Simulation summary

Within r²SCAN, HfZrTiNi4As4 in Pm is found to have a mean Bader basin volume (Hf) of 13.3 Å³, a mean Bader basin volume (Zr) of 13.4 Å³, a mean Bader basin volume (Ti) of 10.2 Å³, a mean Bader basin volume (Ni) of 12.8 Å³ and a mean Bader basin volume (As) of 20.3 Å³.

Within r2SCAN+rVV10, triclinic C$_{24}$H$_{26}$Cl$_{2}$CoN$_{4}$O$_{16}$ in P$\bar{1}$ is found to have a mean Bader basin volume (N) of 9.3 Å³, a mean Bader basin volume (H) of 5.0 Å³, a mean Bader basin volume (Co) of 9.1 Å³, a mean Bader basin volume (C) of 10.0 Å³, a mean Bader basin volume (O) of 16.2 Å³ and a mean Bader basin volume (Cl) of 5.5 Å³.